DFT results

Compound	Case	Theory	Remark	a$_{iso}$(¹¹⁹Sn) [MHz]	¹¹⁹Sn dipolar hyperfine coupling T (A∥ = a$_{iso}$ + 2T) [MHz]
rutile SnO$_2$	V$_\text{Sn}$-V$_\text{O}$, charge -1, spin 1/2, about C1 symmetry, nucleus: Sn with 6 O at 1.97 to 2.10 Å, 5.04 Å from the atom with the most spin	r2SCAN on HSE06 geometries	the isotropic part lacks core polarization	27.4	-1.11